DFT results

Ag$_3$CuZn$_{12}$ (P4/mmm), Cd at the Zn position (site 2 of 5), 8.33% Cd doping | BLYP | density of states within about 0.4 eV of the Fermi level 0.287 states/eV per atom
GdPdSb (P6$_3$mc), (10-10) surface, 3.9 Å thick film | PBEsol+U+SOC | work function 4.47 eV